| Formula | Symmetry | Case | Theory | Remark | Result | measured |
|---|---|---|---|---|---|---|
| AlRh$_5$(100) surface | Cmmm, #65 | slab thickness = 11.3 Å | DFT-HSE06 | - | calculated bandgap energy 0.0 eV | - |
| NbTa$_4$ | I4/m, #87 | - | DFT-r2SCAN | - | lattice parameter a 7.386 Å; c-axis length 3.307 Å; density ρ 15.03 g/cm3; mean nearest-neighbour (NN) spacing 2.840 Å; shortest nearest-neighbor distance 2.840 Å | - |
| HfCrSi | Pnma | (010) surface, 6.8 Å film | DFT-r2SCAN | - | mean nearest-neighbour (NN) spacing 2.400 Å; geometric slab thickness excluding atomic radii 5.524 Å; shortest nearest-neighbor distance 2.191 Å | - |
| CsSrCl3 | P4/mbm | - | DFT-r2SCAN | - | formation energy from the elements -2.6 eV atom⁻¹ | - |
| WPd4 | I4/m | - | EAM (force field) | - | G$_H$ 35.30 GPa; Young's modulus (Voigt–Reuss–Hill average) 98.62 GPa; single-crystal elastic constant C11 196.9 GPa; single-crystal elastic constant C12 135.4 GPa; single-crystal elastic constant C13 147.5 GPa; single-crystal elastic constant C33 177.6 GPa | - |
| Mg$_2$Pd$_9$W | P4/mmm, #123 | neutral antisite W on the Mg sublattice, 48 atoms/cell | r²SCAN+SOC | - | density of electronic states g(E) within roughly 0.4 eV on either side of the Fermi level 0.480 states/eV per atom | - |
| RbSTl(11$\bar{2}$0) surface | P3m1, #156 | slab thickness = 6.4 Å | DFT-r2SCAN | - | calculated lowest direct band-gap energy E$_{dir}$ 1.887 eV | - |
| InAl3B4As8 | Cm | neutral As-on-B antisite (site 2 of 4), 48-atom cell | DFT (LDA) | - | density of electronic states g(E) within roughly 0.4 eV on either side of the Fermi level 0.110 states/eV per atom | - |
| quadruple perovskite Cu$_3$O$_{12}$V$_4$Y | - | - | DFT-PBEsol | - | density of electronic states g(E) within roughly 0.4 eV on either side of the Fermi level 0.380 states/eV per atom; largest atomic spin magnetic moment 0.000 μB | - |
| AlAs | - | Br substituting for As, substitution level 1/27 | M08-SO | - | calculated maximum gap around the Fermi energy 2.520 eV | undoped AlAs (F-43m): band gap 2.16 eV (approximate) |
| Al$_5$Au$_7$ | C2/m, #12 | Pd substituting for Au (next to 4 Al and 9 Au), substitution level 1/21 | r²SCAN+SOC | doubtful: it includes the strain energy of another functional's geometry | substitution energy -0.9 eV | - |
| Bi$_2$S$_2$Se(100) surface | Immm, #71 | slab thickness = 12.2 Å | DFT-PBEsol | - | ionization potential 5.3 eV | - |
| Ga$_2$PtZr(001) surface | Pnma, #62 | slab thickness = 9.8 Å | HSE12 | - | calculated bandgap energy 0.0 eV | - |
| GaOSc$_3$ | P6$_3$/mmc, #194 | neutral missing O atom, 30 atoms/cell | DFT-PBEsol | - | density of electronic states g(E) within roughly 0.4 eV on either side of the Fermi level 0.876 states/eV per atom | - |
| CaNi2SiAs | I4mm | (100) surface, 7.9 Å film | r²SCAN-L | - | density of electronic states g(E) within roughly 0.2 eV on either side of the Fermi level 0.601 states/eV per atom | - |
| CoNi$_2$ | I4$_1$/amd, #141 | - | BEEF-vdW | - | calculated bandgap energy 0.0 eV | - |